Computed values

r²SCAN+rVV10 predicts that C₂₆H₃₂F₂S₂ (P1̄) has a formation energy of -0.1 eV per atom.
r2SCAN meta-GGA gives CdInO(AsO4) (C2/c) a formation energy of -1.5 eV per atom.
r2SCAN meta-GGA predicts that Y2AlSn (Amm2) has a formation energy of -0.7 eV per atom.
r2SCAN meta-GGA gives FeNi2Rh (I-4m2) a formation energy of -0.1 eV per atom.